DD-r2SCANH with spin-orbit coupling predicts that BeMoO4 [I-4] has a calculated energy gap of 7.78 eV.
r2SCANh gives Ca15Zn4BeO20 [P1] a calculated energy gap of 4.54 eV.